HSE06 hybrid DFT run on Sr2Ni2As2N in C2/m finished: calculated band gap = 0.00 eV
MACE-MPA-0 (machine-learned potential) run on Ta6W5Mo in Immm finished: softest optical mode frequency at q = 0 (negative if unstable) = 112.2 cm^-1
SCAN+rVV10 run on Ru2Ir9Co in P4/mmm, at 3 GPa finished: mean density of states in a window of roughly ±0.4 eV centred on EF = 0.877 states/eV per atom, spin polarization near the Fermi level = -1.47 %, maximum spin magnetic moment on a single atom = 2.008 μB
r2SCAN meta-GGA run on Mo3InO9 in P6mm finished: enthalpy of formation = -2.00 eV atom⁻¹